Computed values

Formula, Space group, Case, Method, Remark, Result
amorphous In-Ga-Zn oxide (In:Ga:Zn = 4:2:3), -, "In atom (bonded to 6 O; 3.06 Å from the defect) at interstitial H (charge -1; as H on metal; nearest metals In at 1.7 Å, In at 2.1 Å, Zn at 2.9 Å, Ga at 3.0 Å and In at 3.1 Å)", HSE06 on r2SCAN geometries, "such values missed their lab check, which had only other elements; a learned potential made the glass; usually not the lowest form at this charge", quadrupole coupling C_Q of ¹¹⁵In 77 MHz
hydrogenated amorphous silicon carbonitride (SiCN:H) with 21% H (modelled as Si46N32C26H28), -, "reaction Si-N + H2O → Si-OH + H-N of one molecule with one Si-N bond, at one 1.79 Å bond picked as typical, with the attacked Si bonded to 3 N and 1 C, and the leaving N to 3 Si at angles of 116° and 120° to the bond", r2SCAN+rVV10, this method missed its lab check on reaction energies; the glass is a bond-switching model; this glass's gap and easiest reactions may be those of defects; the attacked bond doesn't fully break, "reaction energy (from the free gas and the empty glass, negative if favourable) 0.44 eV"
*AlH(CH3)2 + *TiCl4 → *AlH(CH3)2Cl + *TiCl3 on Al-terminated Al3Ti(110), -, -, harmonic transition-state theory on r2SCAN+rVV10//rev-vdW-DF2, the same calculation in rev-vdW-DF2 missed its lab check on barriers; may include the slab's own magnetism; the program warned about an electronic state, "log10 of the forward rate constant in s⁻¹ (200 °C, per site at unit coverages) 8.2; log10 of the forward rate constant in s⁻¹ (300 °C, per site at unit coverages) 9.2; log10 of the forward rate constant in s⁻¹ (400 °C, per site at unit coverages) 9.8; log10 of the backward rate constant in s⁻¹ (300 °C, per site at unit coverages) 10.2"
Mo(NH3)(CO)3* → Mo(CO)3* + NH3* on the Mo/N-terminated β-Mo2N(001) surface, -, -, RPBE//rev-vdW-DF2, -, activation barrier from the adsorbed reactant 0.75 eV
CHCHCHC(a) → CCHCHC(a) + H(a) step on the C49-TiSi2(021) slab terminated by Si (bulk cell with a < c < b), -, -, RPBE//rev-vdW-DF2, -, activation barrier from the adsorbed reactant 0.76 eV
SiF2 adsorbed on Ir(111), -, -, RPBE//rev-vdW-DF2, the same calculation in rev-vdW-DF2 missed its lab check on binding energies, harmonic free energy of adsorption at 10 Pa (200 °C) -1.33 eV; harmonic free energy of adsorption at 10 Pa (300 °C) -1.07 eV; harmonic free energy of adsorption at 10 Pa (400 °C) -0.82 eV
cubic Ti2C, -, crystal structure from r2SCAN, LAK + Boltzmann transport with a constant mean free path, the same calculation in r2SCAN missed its lab check, ordinary weak-field Hall coefficient at 295 K (negative if electron-like) 5.08 ×10⁻¹⁰ m³/C
"La-doped, O-deficient tetragonal Hf0.5Zr0.5O2 (P42/nmc) with La on 6.25% of cation sites and compensating vacancies on 1.56% of O sites", -, "no applied stress, one SQS realization with cell contents Hf15Zr15La2O63", PBEsol, "not checked against measurements; the tetragonal cell is distorted, and is tetragonal only on average", shortest edge of the pseudocubic cell 5.105 Å; middle edge of the pseudocubic cell 5.113 Å; longest edge of the pseudocubic cell 5.182 Å
AlSb, F-43m, Sn on Sb's site, r2SCAN+rVV10, -, unpaired electrons (charge 0) 1; unpaired electrons (charge -1) 0.0
H interstitial in amorphous In-Ga-Sn-O (In:Ga:Sn = 4:1:1), -, "number of atoms: 155, sample index: 1", DD-PBE0 + transition-state theory with r2SCAN prefactors, "a learned potential made the glass; the activation energy is too high, to judge by measurements", "log10 of the defect's diffusivity in cm²/s (charge +1, at 100 °C) -19.6; log10 of the defect's diffusivity in cm²/s (charge +1, at 200 °C) -15.9; log10 of the defect's diffusivity in cm²/s (charge +1, at 300 °C) -13.4; log10 of the defect's diffusivity in cm²/s (charge +1, at 400 °C) -11.7"
non-crystalline HfO2 with an areal fluorine density of 6.7 atoms nm⁻², -, "reaction MoF6 → MoF5* + F* (with one of the surface's O pulled off it and onto the Mo in the product's settled form), slab cell with a surface area of 1.19 nm²", r2SCAN+rVV10, one patch of a glass that a learned potential made; the slab has a lower form, Bader charge of the reacting O atom at the transition state -0.94 e; Bader charge of the reacting Hf atom at the transition state 2.77 e; Bader charge of the reacting Mo atom at the transition state 3.10 e; Bader charge of the reacting F atom at the transition state -0.73 e
hexagonal Ru2B3 (ruthenium boride), P6_3/mmc, -, r2SCAN + Boltzmann transport, this method missed its lab check, phonon-limited resistivity at 295 K (along a) 4.23 μΩ cm; phonon-limited resistivity at 295 K (along c) 8.29 μΩ cm; phonon-limited resistivity at 295 K (averaged over directions) 5.05 μΩ cm